{"formula": "t-ZrO₂ (110) slab in vacuum (P42/nmc, 4 cation layers)", "case": "bare slab constrained to its own symmetry, lateral cell dimensions optimized, areas based on the original cut, indices in the 3.6 × 3.6 × 5.2 Å basis", "xc": "r²SCAN+rVV10", "remark": "not checked against measurements; keeps its phase only while its symmetry is held; the k-mesh can miss a band edge", "ionisation energy (mean of both faces) [eV]": 7.59, "electron affinity E_vac − E_C (avg. of both sides) [eV]": 4.08, "computed E_g (counting any surface states) [eV]": 3.51}
{"formula": "unsupported 6-cation-layer (010) slab cleaved from ferroelectric o-Hf₀.₅Zr₀.₅O₂ (Pca21)", "case": "polar axis: c, ordering: alternate Hf/Zr planes, surface substitution: O → 2 F, count on each face: 1 per 27 Å² cell", "xc": "r²SCAN+rVV10", "remark": "not checked against measurements; the k-mesh can miss a band edge", "ionisation energy (mean of both faces) [eV]": 8.95, "electron affinity E_vac − E_C (avg. of both sides) [eV]": 4.34, "computed E_g (counting any surface states) [eV]": 4.61}
{"formula": "a free-standing (001) film of 6 cation layers cut from non-polar orthorhombic (Pbcn) HfO2", "case": "indexed on a 4.9 × 5.7 × 5.2 Å cell, with 1 H2O taken up on each face per 28 Å² cell", "xc": "r²SCAN+rVV10", "remark": "not checked against measurements; sensitive to the arrangement of H; the k-mesh can miss a band edge", "ionisation energy (mean of both faces) [eV]": 6.50, "electron affinity E_vac − E_C (avg. of both sides) [eV]": 1.61, "computed E_g (counting any surface states) [eV]": 4.88}